Computed values

Formula	Space group	System	Theory	Remark	Top optical phonon [cm-1]
Sr₂ZnCd₃Pb₂Si₂	C2	-	PET-OMat-S (machine-learned potential)	without LO-TO splitting	239
Ag₂Ga₂GeO₆	C2/m	-	GGA-PBEsol	without LO-TO splitting	651
Ba₂CoAuN	P4/mmm	-	DFT-LDA	without LO-TO splitting	867
Ba₂SnPbO₆	C2/m	-2% uniaxial strain along [100]	MACE-MPA-0 (machine-learned potential)	without LO-TO splitting	649